{"compound": "monoclinic hafnium(IV) oxide", "space_group": "P2_1/c", "system": "C replacing O, charge -1, spin 1/2, on the O site with 4 Hf at a mean 2.20 Å, about C1 symmetry, nucleus: O with 3 Hf at 2.04 to 2.15 Å, 2.91 Å from the atom with the most spin", "method": "PBEsol on HSE06 geometries", "remark": "this charge is never the stable one", "isotropic ¹⁷O hyperfine coupling a [MHz]": -6.82, "axial ¹⁷O hyperfine coupling b (A∥ = a + 2b) [MHz]": -4.57, "quadrupole coupling eQVzz/h of ¹⁷O [MHz]": -0.57, "net spin on the atom (in its Voronoi cell) [electrons]": 0.031}
{"compound": "quartz (silicon(IV) oxide)", "space_group": "P3_221", "system": "P–vacancy defect pair (P_Si–V_O), charge 0, spin 1/2, about C1 symmetry, nucleus: O with 1 P at 1.60 Å and 1 Si at 1.63 Å, 3.13 Å from the atom with the most spin", "method": "r²SCAN on HSE06 geometries", "remark": "in a test radical the isotropic part was over 25% off the all-electron value", "isotropic ¹⁷O hyperfine coupling a [MHz]": 7.27, "axial ¹⁷O hyperfine coupling b (A∥ = a + 2b) [MHz]": -3.20}
{"compound": "InGaZnO4", "space_group": "P2/m", "system": "W on In's site next to a vacancy of Ga, Ga and Zn ordered in rows, charge +2, spin 1, on the In site with 6 O at a mean 2.19 Å, about C1 symmetry, nucleus: O with 2 Zn at 1.96 to 1.97 Å and 1 Ga at 2.16 Å, with the most spin", "method": "r²SCAN on HSE06 geometries", "remark": "in a test radical the isotropic part was over 25% off the all-electron value", "isotropic ¹⁷O hyperfine coupling a [MHz]": -47.8, "axial ¹⁷O hyperfine coupling b (A∥ = a + 2b) [MHz]": -58.5}
{"compound": "rutile TiO2", "space_group": "P42/mnm", "system": "Fe on Ti's site, charge 0, spin 2, about D2h symmetry, nucleus: O with 1 Fe at 1.87 Å and 2 Ti at 1.94 to 2.07 Å, 1.87 Å from the atom with the most spin, mean of 4 alike", "method": "DD-PBE0 on HSE06 geometries", "isotropic ¹⁷O hyperfine coupling a [MHz]": -4.61, "axial ¹⁷O hyperfine coupling b (A∥ = a + 2b) [MHz]": 3.06, "quadrupole coupling eQVzz/h of ¹⁷O [MHz]": -4.41, "net spin on the atom (in its Voronoi cell) [electrons]": 0.069}
{"compound": "alpha-aluminum(III) oxide", "space_group": "R-3c", "system": "vacancy–H defect pair (V_Al–H_i), charge 0, spin 1, about C1 symmetry, nucleus: O with 3 Al at 1.87 to 1.96 Å, 2.98 Å from the atom with the most spin", "method": "r²SCAN on HSE06 geometries", "remark": "the ground state is unsure; in a test radical the isotropic part was over 25% off the all-electron value", "isotropic ¹⁷O hyperfine coupling a [MHz]": -43.1, "axial ¹⁷O hyperfine coupling b (A∥ = a + 2b) [MHz]": -53.0}
{"compound": "wurtzite ZnO", "space_group": "P63mc", "system": "Ag on Zn's site, charge 0, spin 1/2, about C3v symmetry, nucleus: O with 3 Zn at 2.00 Å and 1 Ag at 2.08 Å, 2.08 Å from the atom with the most spin", "method": "r²SCAN on HSE06 geometries", "remark": "in a test radical the isotropic part was over 25% off the all-electron value", "isotropic ¹⁷O hyperfine coupling a [MHz]": -63.3, "axial ¹⁷O hyperfine coupling b (A∥ = a + 2b) [MHz]": -44.1}
{"compound": "m-zirconium(IV) oxide", "system": "C interstitial, charge -1, spin 1/2, about C1 symmetry, nucleus: O with 1 C at 1.40 Å and 3 Zr at 2.12 to 2.34 Å, 1.4 Å from the atom with the most spin", "method": "r²SCAN on HSE06 geometries", "remark": "this charge is never the stable one; in a test radical the isotropic part was over 25% off the all-electron value", "isotropic ¹⁷O hyperfine coupling a [MHz]": -27.0, "axial ¹⁷O hyperfine coupling b (A∥ = a + 2b) [MHz]": -22.8}
{"compound": "cubic Y2O3", "space_group": "Ia-3", "system": "vacancy of Y, charge +1, spin 1, on the Y site with 6 O at a mean 2.28 Å, about C1 symmetry, nucleus: O with 3 Y at 2.15 to 2.23 Å, 3.14 Å from the atom with the most spin", "method": "DFT-HSE06", "remark": "the state is in doubt", "isotropic ¹⁷O hyperfine coupling a [MHz]": -3.26, "axial ¹⁷O hyperfine coupling b (A∥ = a + 2b) [MHz]": -4.08, "net spin on the atom (in its Voronoi cell) [electrons]": 0.048, "net s spin on the atom (in its PAW sphere) [electrons]": 0.001, "net p spin on the atom (in its PAW sphere) [electrons]": 0.044}